Computed values

Task: estimate the r2SCAN result for the (110) facet of Ti4ON (space group No. 43).
Answer: surface energy 2.5 J/m2

Task: estimate the r2SCAN result for Cs2S2O6 (space group P63mc).
Answer: formation energy from the elements -1.8 eV atom⁻¹

Task: estimate the r2SCAN result for CaAg10Al2 (space group No. 69).
Answer: magnetic moment 0.0 μB per atom

Q: What does Boltzmann equation in r2SCAN+U give for Cs2LiMnO4 (space group No. 36) (remark: without scattering by spins)?
A: The κL,max/κL,min (r2SCAN+U, 300 K) is 2.04, the lattice thermal conductivity along the least conductive direction at room temperature (r2SCAN+U) is 0.71 W m-1 K-1 and the κl,avg (300 K, phonon BTE, r2SCAN+U) is 1.05 W m-1 K-1.

Task: estimate the r2SCAN result for the (012) facet of Ta2NiAs (space group No. 11) (NSP calculation).
Answer: electron work function 4.3 eV

Task: estimate the r2SCAN with independent particles and G0W0's gap result for ordered Mg0.8Cd0.2Te (space group No. 156).
Answer: νd 13.5, difference in optical absorption threshold between polarizations 0.30 eV, high-frequency dielectric constant ε∞ in the independent-particle approximation 5.06, theoretical maximum solar cell efficiency for a film 30 nm thick 0.76 % and abs. coeff. (589 nm) 0.00 per μm

Q: What does r2SCAN give for Ca3GdTe4 (space group No. 47) (remark: without scattering by electrons or spins; metallic, and in good metals electrons carry most of the heat; the lattice part leaves out scattering by electrons, so may be too high)?
A: The κ_lat along the a axis at room temperature from the phonon Boltzmann equation in r2SCAN is 7.61 W m-1 K-1, the κL along b at room temperature (r2SCAN, phonon BTE) is 11.16 W m-1 K-1, the phonon thermal conductivity along the c axis at room temperature from r2SCAN Boltzmann transport calculations is 7.63 W m-1 K-1, the isotopically pure average lattice thermal conductivity at room temperature (r2SCAN, BTE) is 9.08 W m-1 K-1 and the lattice thermal conductivity along the most conductive direction at room temperature (BTE, r2SCAN) is 11.16 W m-1 K-1.

Task: estimate the r2SCAN result for the (110) surface of YTi2N3 (space group I4/mmm).
Answer: surface energy 0.7 J/m2